With HSE06, we obtain for Ga_Al–O_i in α-Al2O3 (R-3c) (charge +1, spin 1/2, about C1 symmetry, nucleus: O with 3 Al at 1.87 to 1.99 Å and 1 Ga at 1.90 Å, 2.36 Å from the atom with the most spin) a p-projected spin magnetization within the atom's PAW sphere of 0.027 electrons.